Computed values

a free-standing (101) film of 6 cation layers cut from tetragonal (P42/nmc) HfO2, indexed on a 3.6 × 3.6 × 5.2 Å cell, bare, doped with 2 Y for Hf and 1 O vacancy per 45 Å² cell, dopants in the middle layers | r2SCAN+rVV10 (remark: not checked against measurements; the doped film is only metastable) | solution energy relative to bixbyite Y2O3 and monoclinic HfO2 -0.174 eV per Y | magnitude of the doping-induced change in the vacuum-level step 0.42 eV
bare Ir(111) slab, surface Ir atom (bonded to 9 Ir, and to Zr of the adsorbate; level with the adsorbate-free surface's top heavy atom) beside intact adsorbed ZrCl4, at a coverage of 0.98/nm² | RPBE ΔSCF on r2SCAN+rVV10 geometries (remark: its lab check passed, but had no case like this) | iridium 4f7/2 electron binding energy below the Fermi level after calibration against a single experimental peak 60.43 eV | Ir 4f7/2 core-level shift with respect to the substrate line -0.38 eV
dissociative ionization of gaseous OBr2 into BrO + Br⁺ + 2 e⁻ by electron impact | ωB97M-V//ωB97X-D3(BJ) (remark: not checked against measurements) | E_th (thermochemical, 0 K) 12.94 eV
thermal atomic layer deposition of ruthenium on Ru(0001) from ruthenium acetylacetonate (Ru(acac)3) and SiH4, doses: 10 Pa for 2 s then 100 Pa for 10 s, with 5 s purges, acac: acetylacetonate | a mean-field microkinetic model on rev-vdW-DF2 (worse than guessing on published processes) (remark: this model missed its lab check; the model has no sink for the precursor's carbon, so any that stays limits growth; no growth of Ru, with solid SiC favoured; that may be false, as this functional puts deposition too far uphill) | net Ru gain per ALD cycle at a substrate temperature of 200 °C 0.00 atoms/nm² | net Ru gain per ALD cycle at a substrate temperature of 300 °C 0.00 atoms/nm² | net Ru gain per ALD cycle at a substrate temperature of 400 °C 0.00 atoms/nm²
N on O's site in amorphous InGaZnO4 of low density (4.75 g/cm³), at an O site originally bonded to Ga at 1.81 Å, In at 2.05 Å, In at 2.21 Å | r2SCAN (remark: a learned potential made the glass; not checked against measurements, and a related check on crystals missed; the RPA puts such levels lower in energy; one site in one model; may include the glass's own relaxation) | charge-state transition level (+/-) under the CBM 1.06 eV
non-crystalline In–Ga–Zn oxide with [In]:[Ga]:[Zn] = 3:1:2, Zn atom (bonded to 5 O; 3.94 Å from the defect) at an O vacancy (charge 0; the missing O was bonded to 2 In and 1 Ga; nearest metals In at 1.5 Å, In at 1.6 Å, Ga at 2.9 Å, Ga at 3.1 Å and In at 3.4 Å) | r2SCAN (remark: such values missed their lab check; a learned potential made the glass; it may ionize in a larger cell; includes a lasting rearrangement of the glass) | ⁶⁷Zn quadrupole coupling constant (C_Q) 26.9 MHz | EFG asymmetry parameter η 0.69
P42/mnm phase of SnO2 containing 1.1×10²¹ bromine atoms per cm³ in place of 2.08% of its oxygen atoms, periodic array of neutral dopants, at the undoped r2SCAN lattice, site symmetry m, no spin-orbit coupling | r2SCAN (remark: the same calculation in HSE06 missed its lab check; another form is close in energy, and other methods may prefer it) | calculated band gap change of the undoped host at the same electron concentration in a jellium background -0.007 eV | optical bandgap increase of the undoped host with as many excess electrons in a homogeneous neutralizing background 1.483 eV | electron optical effective mass (undoped host, same electron concentration, jellium background) 0.405 m₀ | Drude plasma frequency of the pristine host with the same electron concentration and a uniform compensating background 1.98 eV
silicon (111) surface, fully chlorine-terminated with one Cl per top Si atom, after adsorbing 3.5 Cl per nm², reaction 1/2 Cl2(g) → Cl(surface), 1.15 nm² surface cell | r2SCAN+rVV10 (remark: this method missed its lab check on metals; a rebuilt layer, which a real surface needn't reach) | mean differential reaction energy over the range from zero to this coverage -0.82 eV | mean reaction energy between 1.7 nm⁻² and this coverage -1.19 eV
alpha-Al2O3 (R-3c), interstitial Ni, charge +2, 2 unpaired electrons | PBEsol | nearest-neighbor Ni–O distance (6 O atoms) 1.98 Å | radial force constant k_r between Ni and each of its 6 nearest O neighbours 7.4 eV/Å² | nearest-neighbor Ni–Al distance (2 Al atoms) 2.23 Å | radial force constant k_r between Ni and each of its 2 nearest Al neighbours 9.3 eV/Å²
non-crystalline In–Ga–Zn oxide with [In]:[Ga]:[Zn] = 2:1:1, Zn atom (bonded to 4 O; 3.43 Å from the defect) at an O vacancy (charge +2; the missing O was bonded to 3 In and 1 Zn; nearest metals In at 2.2 Å, In at 2.6 Å, Zn at 2.7 Å, In at 2.7 Å and In at 3.3 Å) | r2SCAN (remark: such values missed their lab check; a learned potential made the glass; includes a lasting rearrangement of the glass) | ⁶⁷Zn quadrupole coupling constant (C_Q) 10.5 MHz | EFG asymmetry parameter η 0.57
amorphous In-Ga-Zn oxide (In:Ga:Zn = 1:1:2), O atom (bonded to 1 Ga and 3 Zn at 1.87 to 2.07 Å), defect-free, quenched sample 3 | r2SCAN with semicore states (remark: such values missed their lab check; a learned potential made the glass) | ¹⁷O quadrupole coupling constant (C_Q) -2.74 MHz
amorphous SiO2 with 4.1 OH per nm², Si atom (in C4H12NSi; bonded to 2 H and N, and to O of the surface) of the adsorbed product of the step O-H* + SiH2(NEt2)2 → O-SiH2(NEt2)* + HNEt2, coverage 0.69 per nm² | HSE06 ΔSCF on r2SCAN+rVV10 geometries (remark: its lab check passed, but had no case like this; one small patch, and a learned potential made the glass; the surface is metastable, as it has a lower form; the product may have lower forms) | binding energy E_b of the silicon 2p3/2 level with respect to the vacuum level of the surface without adsorbates (calibrated to one measured line) 107.48 eV | Si 2p3/2 core-level shift with respect to the substrate line -1.44 eV
amorphous HfAl2O5, reaction Al-O + H2O → Al-OH + H-O of one molecule with one Al-O bond, at one 1.71 Å bond picked for a low transition state, with the attacked Al bonded to 4 O, and the leaving O to 2 Al and 1 Hf at angles of 123° and 128° to the bond, with the molecule beside it, before it reacts | r2SCAN+rVV10 (remark: a learned potential made the glass; other bonds change too) | leaving-group distance d(Al–O_lg) at the attacked Al 1.73 Å | distance from the molecule-derived O to the attacked Al site 2.37 Å | O–H distance (O from the molecule, H the transferred atom) 1.02 Å | distance between the leaving O and the transferred H 2.73 Å
gaseous ZnEt(OSiMe3)⁻, doublet, anion of: ethyl(trimethylsiloxo)zinc | ωB97X-D3(BJ) (remark: the ion is at best metastable) | Hirshfeld charge on Zn 0.06 e | ethyl group Hirshfeld charge q(Et) -0.41 e | Hirshfeld charge on the trimethylsiloxo ligand -0.65 e | Hirshfeld ρ_s(Zn) 0.72 | ethyl group Hirshfeld spin population 0.16 | Hirshfeld spin population on the trimethylsiloxo ligand 0.12
pristine W(110) compared with an amorphous Si3N4 surface carrying 4.3 NH2 and 4.3 NH groups per nm², initial uptake of bis(ethylbenzene)molybdenum after the inhibitor butanal (100 Pa; a full layer wherever it stays), precursor partial pressure 10 Pa | transition-state theory on r2SCAN+rVV10 (no better than guessing on published processes) (remark: this method missed its lab check on sticking probabilities; first steps on ideal surfaces, not a film's selectivity; one patch of a glass that a learned potential made; the slab has a lower form; this approach missed its lab check on selectivity; uptake on Si3N4 is rough; uptake on W(110) may be too high) | log10 of the uptake selectivity for W(110) over Si3N4 (ratio of rates) at 150 °C -1.4 | log10 of the uptake selectivity for W(110) over Si3N4 (ratio of rates) at 250 °C -1.1 | log10 of the uptake selectivity for W(110) over Si3N4 (ratio of rates) at 350 °C -0.9
PhMe adsorbed on Mo(110) | optB88-vdW//rev-vdW-DF2 (remark: the same calculation in rev-vdW-DF2 missed its lab check on binding energies) | Gibbs free energy change on adsorption (harmonic) at 200 °C and 10 Pa -1.04 eV | Gibbs free energy change on adsorption (harmonic) at 300 °C and 10 Pa -0.74 eV | Gibbs free energy change on adsorption (harmonic) at 400 °C and 10 Pa -0.45 eV
rocksalt-structured Ga0.75Sc0.25N with substitutional Gd at a cation fraction of 16.7%, fully relaxed, single Ga28Sc12Gd8N48 SQS | PBEsol (remark: not checked against measurements) | lattice constant a 4.480 Å
gaseous Si(NH2)(NMe2)2, name: amidobis(dimethylamido)silicon | binary-encounter-Bethe (BEB) theory on Hartree-Fock orbitals with an ωB97M-V threshold (remark: not checked against measurements) | electron-impact total ionization cross section (TICS) at 50 eV 20.0 Å² | electron-impact total ionization cross section (TICS) at 70 eV 21.2 Å² | electron-impact total ionization cross section (TICS) at 100 eV 20.7 Å² | electron-impact total ionization cross section (TICS) at 200 eV 16.4 Å² | electron-impact total ionization cross section (TICS) at 500 eV 9.59 Å² | electron-impact total ionization cross section (TICS) at 1000 eV 5.81 Å²
organosilicate glass (SiCOH) with one methyl group to three Si (modelled as Si30C10O55H30), one CO2 molecule, at one cell's bottleneck, centred 2.33 Å from the nearest atom of the undisturbed glass, closest contact O to H 2.23 Å | transition-state theory on r2SCAN+rVV10 (remark: not checked against measurements; the glass is a bond-switching model; uncertain by an order of magnitude or more; a real film may be far more permeable) | common logarithm of that cell's permeation coefficient in mol/(m s Pa) for a dilute gas at 200 °C -13.9 | common logarithm of that cell's permeation coefficient in mol/(m s Pa) for a dilute gas at 400 °C -14.0
Al(111)/wz-Al0.67Sc0.33N(0001)/Al(111) heterostructure under short-circuit conditions, 8 cation planes thick, ordered alloy with zigzag chains of the rarer cation, fcc Al strained to fit the film, abrupt single-domain model, with 1/3 H added for each outermost cation at its top interface, polarized toward the top interface | r2SCAN+rVV10 (remark: not checked against measurements; an electrode reconstructed) | out-of-plane electric field E_z inside the film (negative if antiparallel to P) 0.4 MV/cm
F_O in amorphous In-Ga oxide (In:Ga = 2:1), O site, original bond lengths 1.84 Å (Ga), 2.11 Å (In), 2.20 Å (In) | r2SCAN (remark: a learned potential made the glass; not checked against measurements; one site in one model) | energy change on filling the oxygen vacancy from ½F2 (charge 0 before and +1 after, Fermi level at the conduction band edge, negative if favourable) -5.15 eV | energy change on filling the oxygen vacancy from ½F2 (charge +2 before and +1 after, Fermi level at the conduction band edge, negative if favourable) -3.43 eV
initially clean wurtzite ZnO(10-10) surface after adsorption of 3.0 HF molecules per nm², removal of one surface atom as H2O(g), 1.34 nm² surface cell | rev-vdW-DF2//r2SCAN+rVV10 (remark: not checked against measurements; an upper bound) | lowest-energy removal cost among the sites examined, any ligands taken off the surface 1.67 eV
3C-SiC, vacancy on the silicon sublattice, 3C polytype, charge +1, spin 1/2, about C2v symmetry, nucleus: Si with 4 C at 1.87 to 1.90 Å, 3.72 Å from the atom with the most spin, mean of 2 alike | DD-PBE0 on HSE06 geometries (remark: a lower, rearranged state exists; the state is in doubt; may be spin-contaminated) | Voronoi atomic spin population ρ -0.002 electrons
O vacancy in a Ti3AlC(001)/amorphous HfO2/Ti3AlC(001) stack, mixed Al/Hf site (1 Al, 2 Hf), 1.8 Å from the electrode's outermost plane at interface 1, 7.2×10¹³ cm⁻² | HSE06 (remark: one site in one model; run without spin; not checked against measurements) | E_form (E_F = electrode Fermi level, μ referenced to molecular O2) 5.46 eV | ΔE_scav for O from this site to an interstitial position in the bulk-like part of the electrode (< 0 favourable) 1.24 eV | ΔE_scav for O from this site into a C vacancy already present in the electrode (< 0 favourable) -0.12 eV | energy cost of taking O from this site to the nearer interface (negative = energy gain) 0.74 eV
RuAl(110) surface (Pm-3m, #221), without surface reconstruction | PBEsol (remark: not checked against measurements) | surface energy γ 2.53 J/m²
AlN, arsenic on the nitrogen site, charge +1, spin 1/2, about C3v symmetry, nucleus: Al with 4 N at 1.86 to 1.93 Å, 4.77 Å from the atom with the most spin, mean of 3 alike | HSE06 | Voronoi atomic spin population ρ 0.005 electrons | s-orbital spin population in the atom's PAW sphere 0.001 electrons | p-projected spin magnetization within the atom's PAW sphere 0.003 electrons | d contribution to the site's PAW-sphere spin magnetisation 0.001 electrons
Pca2₁ ZrO2 with 9.38% Pb on cation sites, compensated by vacancies on 4.69% of O sites, fully relaxed, single Zr29Pb3O61 SQS | r2SCAN+rVV10 | effective coordination number of lead 5.7 | average bond length l_av of Pb 2.427 Å | effective coordination number of zirconium 6.4 | average bond length l_av of Zr 2.134 Å | effective coordination number of oxygen 3.2 | average bond length l_av of O 2.140 Å
the gas-phase dissociative ionization e⁻ + CF3CH2CHF2 → CF3CH2CHF + F⁺ + 2 e⁻, parent molecule: 1,1,1,3,3-pentafluoropropane | B2GP-PLYP-D3(BJ)//ωB97X-D3(BJ) (remark: this method's mean absolute error is over its lab check's limit) | E_th (thermochemical, 0 K) 22.36 eV
H2O adsorbed on TiN(111), with a full layer of O in the places of the next N, and H on one O in three, coverage 1.08 per nm², intact | r2SCAN+rVV10 (remark: an idealized termination) | surface distortion energy 0.10 eV | adsorbate contribution to the deformation energy 0.01 eV | interaction energy of the strained adsorbate and surface in the distortion/interaction analysis -0.77 eV | E_c^nl contribution to E_ads -0.11 eV | adsorption-induced change in zero-point energy 0.11 eV | harmonic wavenumber of the highest-frequency adsorbate mode 3678 1/cm
cubic diamond (C), substitutional chlorine dopant, defect charge -1, spin moment 2 μ_B, concentration 1·10²⁰ cm⁻³, neglecting scattering by free electrons and holes | HSE06 (partly with r2SCAN force constants) + T-matrix and Boltzmann transport (remark: the same calculation in r2SCAN missed its lab check on dopants that give free carriers; leaves out scattering by the defect's spin or reorientation; from a small supercell, whose images affect the defect strongly) | 200 K lattice thermal conductivity 1310 W/m·K | 400 K lattice thermal conductivity 502 W/m·K | 600 K lattice thermal conductivity 414 W/m·K
vertical heterostructure of one MoS2 monolayer on one polar α-In2Se3-type Ga2S3 monolayer, 2×2 on √3×√3 cells, rotated by 30°, the polar layer strained to fit, as the polar layer's dipole switches from away from MoS2 to toward it | HSE06 on r2SCAN+rVV10 geometries (remark: not checked against measurements) | shift of the MoS2 conduction band minimum relative to that of the polar layer -1.588 eV | change in the average electrostatic potential at the MoS2 atoms relative to that at the polar-layer atoms 1.565 V
a single Nb adatom on bare θ-TaN(0001), ending in Ta | r2SCAN+rVV10 (remark: this method missed its lab check on metal adatoms; the program warned about an electronic state; the slab's magnetism may be an artefact) | energy change on adsorbing an isolated atom on the surface (negative if bound) -6.136 eV